Calculated properties

We ran DFT (r2SCAN) on a (112)-oriented MgCoNi surface in No. 74 and found that its E_surf is 1.90 J/m². When Y3Zr2Sb3 in No. 123 is calculated with DFT (r2SCAN), the ρ is 6.31 g/cm^3, the energy relative to competing phases is 40 meV atom⁻¹, the cohesion energy is 4.94 eV per atom and the total density of states (TDOS) at EF is 0.58 per eV per atom. We ran r2SCAN+rVV10 on TlCuTiS3 in No. 63 and found that its formation energy from the elements is -1.00 eV per atom. When ScInS3 in No. 141 is calculated with DFT (r2SCAN), the electronic dielectric constant is 6.34.